B1 hafnium mononitride, +2.4% biaxial strain in the (001) plane, other dimensions held | TPSS | density of states within about 0.2 eV of the Fermi level: 0.312 states/eV per atom | mean Fermi velocity: 10.55 10⁵ m/s
silver aluminium telluride (AgAlTe$_{2}$) [R3m, rhombohedral] | LDA | density of states within about 0.2 eV of the Fermi level: 0.389 states/eV per atom | mean Fermi velocity: 6.603 10⁵ m/s
Sn$_{8}$CuSb [C222, orthorhombic], on the lattice of AuSn8Sb | PBE (remark: doubtful) | density of states within about 0.2 eV of the Fermi level: 0.572 states/eV per atom
iron (Fe) [Fm$\bar{3}$m, cubic] | LDA (VWN) (remark: doubtful) | density of states within about 0.2 eV of the Fermi level: 1.640 states/eV per atom | mean Fermi velocity: 3.738 10⁵ m/s
BiCuRhLi [F$\bar{4}$3m, cubic] | PBE | density of states within about 0.2 eV of the Fermi level: 0.644 states/eV per atom | mean Fermi velocity: 4.662 10⁵ m/s
B2 AlRu [Pm-3m] | vdW-DF-cx | density of states within about 0.2 eV of the Fermi level: 0.798 states/eV per atom | mean Fermi velocity: 5.534 10⁵ m/s
Ge2MnTe4, sheet | LDA | density of states within about 0.2 eV of the Fermi level: 0.464 states/eV per atom | spin polarisation near the Fermi level: -60.01 % | largest spin moment on one atom: 2.594 μB
Ni2ZnPb [Fm-3m] | r2SCAN | density of states within about 0.2 eV of the Fermi level: 0.487 states/eV per atom | mean Fermi velocity: 6.653 10⁵ m/s
FeRuBi$_{2}$O$_{6}$ [R3, rhombohedral], +3.6% uniaxial strain along [0001], other dimensions held | PBEsol | density of states within about 0.2 eV of the Fermi level: 0.702 states/eV per atom | spin polarisation near the Fermi level: 26.49 % | largest spin moment on one atom: 3.636 μB | energy relative to the unstrained cell: 3.994 meV/atom | uniaxial stress, positive in tension: 3.368 GPa
Ni$_{2}$PdCoGe$_{4}$ [Pm, monoclinic], on the lattice of PtPdNi2Ge4 | LDA (remark: doubtful: the average over energy may be far from the value at the Fermi level itself, and can even change the other way) | density of states within about 0.2 eV of the Fermi level: 0.374 states/eV per atom
NaCl-type yttrium monosulfide, at 6 GPa | PBEsol | density of states within about 0.2 eV of the Fermi level: 0.410 states/eV per atom | mean Fermi velocity: 9.507 10⁵ m/s | melting point: 3178 K; vs experiment: YS (Fm-3m) at ambient pressure: melting point 2040 °C
Ge$_{2}$SiC [P$\bar{4}$m2, tetragonal], +1% biaxial strain in the (100) plane | PBEsol | density of states within about 0.2 eV of the Fermi level: 0.082 states/eV per atom | energy relative to the unstrained cell: 2.300 meV/atom | mean in-plane stress, positive in tension: 2.383 GPa